Computed values

zirconium trisulphide (P2₁/m) by hybrid DFT (HSE06) => computed band gap 1.92 eV [lab value: optical gap = 2.17 eV (monoclinic, single crystal, optical transmission)]